Calculations on monoclinic potassium hyperoxide (C2/c, monoclinic) with the RPA on the spins' coupling (remark: too small to rank the orders) yield an absolute difference in energy between parallel spins and the best other order by the RPA of 0.6 meV per magnetic atom.

With derived from the RPA on the spins' coupling (on r2SCAN+U's orbitals), we obtain for tetragonal MnAs2O4 (P4_2/mbc, tetragonal) an absolute difference in energy between parallel spins and the best other order by the RPA of 50 meV per magnetic atom.